According to DFT-r2SCAN, a neutral Al-site vacancy (site 2 of 2) in rhombohedral Sr3Al2Hf3O12 (space group R3, No. 146) (simulation box of 40 atoms) has an average outward breathing displacement of the defect's nearest neighbours of 0.220 Å and a maximum host-atom displacement of 0.314 Å.
At the DFT-r2SCAN level, a Ga-for-Cd substitution (site 3 of 6) in triclinic Cd6ZnSTe6 (space group P1, No. 1) (substitution level 1/12) shows a substitution energy of 1.19 eV.
According to HSE06+D3, orthorhombic Sc4Te3SeCl4 (space group Fmm2, No. 42) has a computed E_gap of 1.33 eV.
At the DFT-r2SCAN level, a Zn-for-Cu substitution (site 2 of 2) in orthorhombic Cu3TaSe2Te2 (space group Cmm2, No. 35) (substitution level 1/12) shows a unit cell dimension a of 8.166 Å, a unit-cell parameter b of 8.369 Å, a c of 5.786 Å, a ⟨d⟩ from the doped site to its 6 NNs of 2.721 Å and a volume change per atom of 0.207 %.
At the DFT-HSE06 level, a (11-20)-oriented surface of trigonal Ta2Nb2CN3 (space group P-3m1, No. 164) (7.7 Å thick film) shows a computed E_gap of 0.00 eV.
At the PET-MAD-S 1.6 (machine-learned potential) level, tetragonal Al2Se3 (space group I4_1md, No. 109) shows an enthalpy of formation of -1.00 eV per atom. In experiments on Al2Se3 (phase not stated), the formation enthalpy is -135 kcal/mol (298 K).
According to DFT-PBEsol, neutral Pt on the Ta site in orthorhombic TiTaCo4Pt2 (space group Pmm2, No. 25) (simulation box of 32 atoms) has a mean density of states in a window of roughly ±0.4 eV centred on E_F of 0.956 states/eV per atom, a spin polarisation near the Fermi level of -42.96 %, a total spin magnetic moment of the cell of 14 μB and a highest spin moment of any atom of 1.168 μB.
At the LAK level, a Zr-for-Ta substitution in tetragonal TaSiC2 (space group P-4m2, No. 115) (substitution level 1/8) (remark: doubtful: it includes the strain energy of another functional's geometry) shows a substitution energy of -0.40 eV.
According to DFT-HSE06, tetragonal LiCu2AgCl4 (space group I-4, No. 82) has a threshold energy for strong absorption (10 per micrometer) of 5.706 eV, a reflectivity R(λ = 589 nm) of 8.280 %, a 589 nm refractive index of 1.808, an absorption index k at 589 nm of 0.000, a 193 nm refractive index of 2.080 and an absorption index k at 193 nm of 0.280.
At the PET-OMat-S (machine-learned potential) level, Hf6AlAs2 (space group P-62m) shows an enthalpy of formation of -0.58 eV per atom.
At the DFT-r2SCAN level, a (11-20)-oriented surface of rhombohedral RhCoPt2 (space group R-3m, No. 166) (4.0 Å thick film) (remark: doubtful) shows a work function Φ of 4.75 eV.
According to DFT-HSE06, Re substituting for Li in ferroelectric LiTaO3 (space group R3c) (1 in 8) has a computed energy gap between occupied and unoccupied states of 2.449 eV.
According to r2SCAN+D3(BJ), a Cu-for-Ca substitution in cubic Ca3PBr3 (space group Pm-3m, No. 221) (16.7% Cu-doped) has a total spin magnetic moment of the cell of 1 μB and a highest spin moment of any atom of 0.245 μB.
At the DFT-r2SCAN level, covellite CuS (space group P6_3/mmc, No. 194) shows a unit cell dimension a of 3.771 Å and a c of 16.33 Å. Measurements on it find a = 3.794, c = 16.332 Å (hP12).
At the DFT-PBEsol level, the (11-20) surface of AlGeP (space group P3m1) (7.8 Å film) shows an E_vac − E_VBM of 5.15 eV.
At the r2SCAN+D3(BJ) level, rhombohedral HfTiZrS3Se3 (space group R3, No. 146) shows an electron effective mass of 0.66 m0.
At the DFT-PBEsol level, Ba2Zn2Se3S (space group Pm) shows a mean atomic volume of 33.1 Å3/atom.
At the DFT-r2SCAN level, monoclinic LaAlSe3 (space group C2/m, No. 12) shows a unit cell dimension a of 12.77 Å, a unit-cell parameter b of 9.236 Å and a c of 4.517 Å.
According to MACE-MPA-0 (machine-learned potential), monoclinic CoCu4NiAl6 (space group P2/m, No. 10) has a polycrystalline shear modulus in the Voigt-Reuss-Hill approximation of 39.34 GPa, a Young's modulus (Voigt–Reuss–Hill average) of 108.3 GPa, a largest normal-mode wavenumber at the simulation cell's Brillouin-zone center of 332.2 1/cm, a mixing energy relative to Co5NiAl6 and Cu5NiAl6 in the P2/m structure of -13.30 meV atom⁻¹, a ν_VRH of 0.377 and a longitudinal sound velocity v_l (polycrystalline) of 5.830 km s⁻¹.
According to MACE-MPA-0 (machine-learned potential), a Zn-for-Ag substitution in tetragonal AgHg2AlS4 (space group I-42m, No. 121) (substitution level 1/5) has a substitution energy of -0.54 eV.
At the DFT-PBEsol level, a (010)-oriented surface of monoclinic Sr2ZrSnO6 (space group P2_1/c, No. 14) (8.7 Å thick film) shows an electron affinity of 3.40 eV.
According to DFT-r2SCAN, a (10-10)-oriented surface of trigonal AlSiO3 (space group P-31m, No. 162) (8.2 Å thick film) has a surface energy per unit area of 1.55 J/m2.
At the DFT (LDA) level, a (110)-oriented surface of cubic ZrAg2In (space group Fm-3m, No. 225) (9.5 Å thick film) shows a mean density of states in a window of roughly ±0.2 eV centred on E_F of 0.686 states/eV per atom.
At the DFT-r2SCAN level, tetragonal BaCuSi (space group P4/nmm, No. 129) shows an enthalpy of formation of -0.32 eV per atom.